Calculated properties

ZnTiF6 (space group Fm-3m) / DFT-HSE06 / calculated energy gap: 6.68 eV
HoPd₂Pb (space group P6₃/mmc) / DFT-r2SCAN (remark: 4f levels left out) / calculated energy gap: 0.00 eV
Sr3Si2As4 (space group C2/c) / DFT-HSE06 / calculated energy gap: 1.49 eV
CaIn₂P₂ (space group P-3m1) / DFT-r2SCAN / calculated energy gap: 0.58 eV
Ga₄GeS₄ (space group I-4) / DFT-HSE06 / calculated energy gap: 2.85 eV
ZrTa₂AlC₂ (space group P6₃/mmc) / DFT-r2SCAN / calculated energy gap: 0.00 eV
KSbTe₂ (space group R-3m) / DFT-HSE06 / calculated energy gap: 1.21 eV
LiGaTiO₄ (space group P4₁22) / DFT-r2SCAN / calculated energy gap: 3.11 eV
CuGaCl₄ (space group P-42c) / r2SCAN+rVV10 / calculated energy gap: 2.31 eV
LiTh₂N₃ (space group Immm) / DFT-HSE06 / calculated energy gap: 0.18 eV
HgZn3Te4 (space group I-42m) / r2SCAN+rVV10 / calculated energy gap: 1.16 eV
Ba₃Au₂Bi₂ (space group R3m) / r2SCAN+rVV10 / calculated energy gap: 0.00 eV
GaTeCl (space group Pnnm) / G0W0 with spin-orbit coupling / calculated energy gap: 3.38 eV
CsPb₂Nb₃O₁₀ (space group Pmc2₁) / DFT-r2SCAN / calculated energy gap: 2.08 eV
LiBeSb (space group F-43m) / DFT-HSE06 / calculated energy gap: 1.53 eV
Li2YbIn (space group Fm-3m) / DFT-PBE / calculated energy gap: 0.00 eV